Computed values

With r2SCAN meta-GGA, we obtain for KMgScN2 (space group P-4m2, no. 115) a lattice constant a of 3.911 Å and a lattice constant c of 6.252 Å. With PBE+D3(BJ), we obtain for GaSb a volume of 29.1 Å³ per atom. Calculations on a (001) film of TiAu2 (about 13 Å thick) with WC (remark: doubtful: the cells may be in different spin or electronic states, so their differences needn't come from the stated change) yield a net moment of 0.01 μB per atom. Calculations on a (110) slab of GaP (film thickness ~10 Å) with r²SCAN+D3(BJ) yield an electron affinity of 4.37 eV.